Formula, Case, Method, Remark, Quadrupole coupling C_Q of ¹⁷O [MHz], Field-gradient asymmetry η
amorphous InGaZnO4, "O atom (bonded to 2 In, 1 Ga and 1 Zn; 3.52 Å from the defect) at an O vacancy holding two H (charge +2; as one H on metal and a hydroxyl; the missing O was bonded to 2 Ga and 1 Zn; nearest metals Ga at 2.0 Å, Zn at 2.1 Å, Ga at 2.5 Å, Ga at 3.1 Å and In at 3.4 Å)", DFT-r2SCAN, such values missed their lab check; a learned potential made the glass, 2.54, 0.45